Within LDA, tetragonal (P42/nmc) ZrO2 (clamped to the polar phase's (101) plane at -2% biaxial strain, in its own lowest orientation) (remark: the same calculation in r2SCAN+rVV10 missed its lab check) is found to have a mean static relative permittivity at constant strain of 34.4, a static κ normal to the film at fixed strain, fourfold axis about 45° off the film normal of 34.1, a minimum principal static dielectric constant (clamped, constant strain) of 19.9, an intermediate principal value of the clamped static dielectric tensor of 38.7 and a maximum principal static dielectric constant, strain-clamped of 44.5. Within transition-state theory on r2SCAN+rVV10, the reaction MeSH → CH3S* + H* (by C-H scission; MeSH = methanethiol) on bare Cu(111) (0.88 nm² cell, gas at 10 Pa) (remark: this method missed its lab check on sticking probabilities; with estimated vibrations) is found to have a log10 of the forward prefactor in s⁻¹ at 250 °C, with the adsorbed state as the initial state of 13.0 and a lg(k/s⁻¹) for the reaction starting from the adsorbed state, 250 °C of 0.3. A Ga atom (bonded to 4 O; to 5 O without the defect; 2.37 Å from the defect) at an O vacancy (charge 0; the missing O was bonded to 3 In and 1 Ga; nearest metals In at 1.5 Å, In at 1.9 Å, Ga at 2.4 Å, In at 2.8 Å and Zn at 3.2 Å) in amorphous multicomponent oxide with In, Ga and Zn cations in a mole ratio of 2:1:1 was studied in HSE06 on r2SCAN geometries (remark: such values missed their lab check; a learned potential made the glass; includes a lasting rearrangement of the glass), where its nuclear quadrupole coupling constant C_Q of ⁷¹Ga equals 19.6 MHz. The reaction Ru(tmm)(CO)2* + H2 → RuH(CO)2(tmm·H)* (and then RuC6H8O2 leaves to the gas) on AlN(0001), with NH2 on three in four of the top Al atoms and NH3 on the rest, carrying the product of Ru(tmm)(CO)3 → Ru(tmm)(CO)2* + CO (1.00 nm² cell, gas at 10 Pa) was studied in transition-state theory on optB88-vdW//r2SCAN+rVV10 (remark: not checked against measurements; an upper limit; the polar slab has an unscreened field; the precursor's own reaction is doubtful; the saddle may be that of another motion), where its log10 of the net turnover frequency in s⁻¹ at 150 °C, neglecting competing reactions equals -5.0, its log10 of the net turnover frequency in s⁻¹ at 250 °C, neglecting competing reactions equals -3.3, its log10 of the net turnover frequency in s⁻¹ at 350 °C, neglecting competing reactions equals -2.1 and its log10 of the net turnover frequency in s⁻¹ at 450 °C, neglecting competing reactions equals -1.3. Within r2SCAN + spin-orbit coupling, L21 Cu₂HfAl (r²SCAN geometry) is found to have a ρλ at constant λ of 11.8 ×10⁻¹⁶ Ω m². Anti-site disordering in moly disilicide [I4/mmm, No. 139] (LRO parameter 0.90, ordered = 1, random = 0) was studied in r2SCAN on PBEsol geometries (remark: run without spin, though such a defect may be magnetic), where its approximate Mo share of the projected DOS at the Fermi level equals 79 % and its approximate Si share of the projected DOS at the Fermi level equals 21 %. Within PW6B95-D3(BJ)//ωB97X-D3(BJ), the gas-phase protolysis Rh(CH2CHCHCH2)Cp + N2H4 → Rh(CH2CHCHCH2)(NH2NH) + CpH (remark: the same calculation in ωB97M-V missed its lab check on activation energies) is found to have a H(TS) − H(separated reactants) at 298 K on the singlet (S = 0) surface of 144.6 kJ mol⁻¹. the isolated neutral B–As diatomic system (lowest electronic state found, unrestricted calculation) was studied in scalar-relativistic LDA (remark: unlike r2SCAN's), where its net number of unpaired spins at a separation of 1.6 Å equals 0.00. Within transition-state theory on rev-vdW-DF2//r2SCAN+rVV10 (no better than guessing on published processes), the initial uptake of MoCl5 after the inhibitor (dimethylamino)trimethylsilane (100 Pa; a full layer wherever it stays) on bare Mo(110) against amorphous Si₃N₄ having 4.3 NH₂ and 4.3 NH sites per nm² (p_precursor = 10 Pa) (remark: this method missed its lab check on sticking probabilities; first steps on ideal surfaces, not a film's selectivity; one patch of a glass that a learned potential made; the slab has a lower form; this approach missed its lab check on selectivity; uptake on Mo(110) may be too high; uptake on Si3N4 may be too high) is found to have a log10 of the relative uptake rate on Mo(110) versus Si₃N₄ at 250 °C of 0.0 and a log10 of the relative uptake rate on Mo(110) versus Si₃N₄ at 400 °C of 0.5. The Zr(Ta) defect in B-tantalum(V) oxide (μ_i = μ_i(pure element) for every species) was studied in r2SCAN with HSE06 band edges (remark: not checked against measurements), where its defect formation energy at mid-gap equals -0.28 eV and its ground-state defect charge for E_F − E_V = E_g/2 equals -1 e. Within ωB97M-V/SMD//B3LYP-D4 with 12 explicit outer waters, the aqueous equilibrium [Ni(NH2OH)(H2O)5]²⁺ + NH2OH ⇌ [Ni(NH2OH)2(H2O)4]²⁺ + H2O (ligand, in any protonation state: hydroxylamine) (remark: this method missed its lab check; the method's mean absolute error on like measurements is 1.8 log units) is found to have a lg K for complex formation at 25 °C of 2.0 and a standard reaction Gibbs energy at 25 °C of -11.3 kJ mol⁻¹. A Zn atom (neighbours O at 1.93, 1.97, 2.09 and 2.19 Å; H at 1.82 Å; nearest metal In at 2.95 Å; 1.82 Å from the defect) at interstitial H (charge -1; as H on metal; nearest metals Zn at 1.8 Å, In at 2.0 Å, In at 2.4 Å, Ga at 2.7 Å and Ga at 2.7 Å) in non-crystalline InGaZnO₄ formed by cooling at 3 kelvin per picosecond was studied in HSE06 ΔSCF on r2SCAN geometries (remark: not checked against measurements; a learned potential made the glass; usually not the lowest form at this charge; without the cell's charged background, about 0.2 eV higher per unit of positive charge), where its Zn 2p core-level binding energy shift relative to the Zn average in the defect-free film equals -0.29 eV. Within r2SCAN-D4/SMD//B3LYP-D4, the wet chemical oxidation of the Ge-S bond in GeS₂ (cluster model GeH₂(OH)-SGeH₃) by aqueous Br₂ (1 M etchant, +3 explicit H2O, multi-step oxidation) (remark: this method missed its lab check; in ωB97M-V/SMD it lies below a neighboring minimum, so is no barrier from that side) is found to have a Gibbs free energy of TS3 (H transfer) relative to the separated reactants at 25 °C of -41.4 kJ mol⁻¹. Within HSE06 on r2SCAN+rVV10 geometries, the anatase polymorph of TiO₂ (pseudomorphic (100) layer, biaxial strain ε_∥ = +1%, Imma) (remark: not checked against measurements) is found to have a computed E_g of 3.71 eV. Within r2SCAN+rVV10, atomic Cl adsorbed on bare α-Al₂O₃(0001) (surface coverage 0.73 /nm²) (remark: not checked against measurements; the gap nearly closes, so it's sensitive to the cell and method) is found to have an adsorption energy, defined as E(adsorbate/surface) − E(surface) − E(free adsorbate) of -1.90 eV and a ΔE_ads relative to ½ Cl₂(g) of -0.59 eV. Within rev-vdW-DF2, the surface reaction Al(N(CH₃)₂)2(Me-amd)(ads) → Al(N(CH₃)₂)2(ads) + Me-amd(ads) on CoAl(110) with Al/Co termination (Me-amd: N,N'-dimethylacetamidinate) (remark: this method missed its lab check; the program warned about an electronic state) is found to have a reaction barrier measured from the adsorbed reactant of 0.31 eV and an E_TS − E(gas-phase reactant) of -1.90 eV.